{"compound": "InPd₂SbTi₂", "space_group": "#43", "system": "Sn_In center, 1/4 substitution", "method": "HSE06", "remark": "doubtful: it includes the strain energy of another functional's geometry", "substitutional energy [eV]": -0.14}
{"compound": "(010) HfPdSi surface", "space_group": "#11", "system": "5.8 Å slab", "method": "r²SCAN", "specific surface energy [J m-2]": 2.35}
{"compound": "(100) CuGe₂Hf surface", "space_group": "#129", "system": "9.4 Å slab", "method": "LDA", "E_vac − EF [eV]": 4.69}
{"compound": "(100) stannite Cu₂HgSiTe₄ surface", "space_group": "#121", "system": "15.2 Å slab", "method": "PBEsol", "specific surface energy [J m-2]": 0.53}
{"compound": "Br₃FrMn", "space_group": "#194", "method": "HSE12s", "remark": "not the ground state", "total magnetic moment per atom [Bohr magnetons per atom]": 1.00}
{"compound": "Zr2InN", "system": "(11-20) film, about 10 Å thick (on the ordered crystal's own axes), with Bi for the outermost In", "method": "PBEsol", "mean nearest-neighbor separation [Å]": 2.417, "thickness between the outermost atoms [Å]": 8.643, "separation between a replacement atom and the closest atom in the rest of the thin film [Å]": 3.212}
{"compound": "AuBNi₃Y", "space_group": "#162", "system": "Se_B center, 1/6 substitution", "method": "r²SCAN+rVV10", "near-Fermi-level density of states (DOS, window half-width ≈ 0.4 eV) [states/eV per atom]": 0.476}
{"compound": "(0001) Sn₂V surface", "space_group": "#181", "system": "12.1 Å slab", "method": "PBEsol", "remark": "doubtful", "E_vac − EF [eV]": 4.21}
{"compound": "In3Ga5Te4Se4", "space_group": "Pm", "system": "neutral Se-on-Te antisite (site 4 of 4), 32-atom cell, from the pure elements", "method": "LDA", "remark": "doubtful: it includes the strain energy of another functional's geometry", "defect formation energy [eV]": -0.31}
{"compound": "MgYPd2", "space_group": "P4/mmm", "system": "Ag substituting for Mg, 1 in 8", "method": "PBEsol", "substitutional energy [eV]": 0.69}
{"compound": "Al₅Co₂", "space_group": "#194", "method": "HSE06", "near-Fermi-level density of states (DOS, window half-width ≈ 0.4 eV) [states/eV per atom]": 0.144}
{"compound": "(100) Al₂GaMn surface", "space_group": "#139", "system": "3.7 Å slab", "method": "PBEsol+SOC", "remark": "doubtful: it includes the strain energy of another functional's geometry", "specific surface energy [J m-2]": 1.50}
{"compound": "CuPd₃Sb₄Sr₂", "space_group": "#115", "system": "Bi_Sb center (site 3 of 3), 1/16 substitution", "method": "r²SCAN", "substitutional energy [eV]": 0.55}
{"compound": "Mg2Al4Ti2SO11", "space_group": "P1", "system": "far pair", "method": "r²SCAN+rVV10", "pair association energy (negative favors association) [eV]": -0.249}
{"compound": "(100) AsNb₃P₂ surface", "space_group": "#43", "system": "5.9 Å slab", "method": "PBEsol", "mean nearest-neighbor separation [Å]": 2.477, "film thickness t from the outermost nuclear positions [Å]": 5.052, "smallest interatomic separation [Å]": 2.355}
{"compound": "CrNi₆Pt", "space_group": "#69", "method": "HISS", "near-Fermi-level density of states (DOS, window half-width ≈ 0.4 eV) [states/eV per atom]": 0.213, "spin polarization P close to the Fermi level [%]": 0.07, "maximum spin magnetic moment on a single atom [μ_B]": 3.202}